Computed values

Within PET-MAD, orthorhombic BaCa$_2$Lu$_2$O$_6$ (#63) (temperature: 2400) is found to have a mean linear thermal expansion coefficient from 300 to 2400 K by molecular dynamics with a universal interatomic potential of 14.8 ×10⁻⁶ K⁻¹ and a thermal expansion anisotropy (max − min over the cell axes) from 300 K to 2400 K in MD with a universal interatomic potential of 3.4 ×10⁻⁶ K⁻¹.
trigonal CeTh$_2$O$_6$ (#164) (temperature: 2400) was studied in PET-OMat, where its mean linear thermal expansion coefficient from 300 to 2400 K by molecular dynamics with a universal interatomic potential equals 17.6 ×10⁻⁶ K⁻¹ and its thermal expansion anisotropy (max − min over the cell axes) from 300 K to 2400 K in MD with a universal interatomic potential equals 0.7 ×10⁻⁶ K⁻¹.
Within PET-OMat, orthorhombic CeYSc$_2$O$_6$ (#31) (temperature: 2400) is found to have a mean linear thermal expansion coefficient from 300 to 2400 K by molecular dynamics with a universal interatomic potential of 15.1 ×10⁻⁶ K⁻¹.
trigonal ZrTa$_3$N$_2$ (#157) (temperature: 2400) was studied in PET-MAD, where its mean linear thermal expansion coefficient from 300 to 2400 K by molecular dynamics with a universal interatomic potential equals 7.5 ×10⁻⁶ K⁻¹ and its thermal expansion anisotropy (max − min over the cell axes) from 300 K to 2400 K in MD with a universal interatomic potential equals 2.6 ×10⁻⁶ K⁻¹.
Within PET-MAD, tetragonal SrY$_2$BeO$_5$ (#140) (temperature: 2400) is found to have a mean linear thermal expansion coefficient from 300 to 2400 K by molecular dynamics with a universal interatomic potential of 17.6 ×10⁻⁶ K⁻¹ and a thermal expansion anisotropy (max − min over the cell axes) from 300 K to 2400 K in MD with a universal interatomic potential of 2.2 ×10⁻⁶ K⁻¹.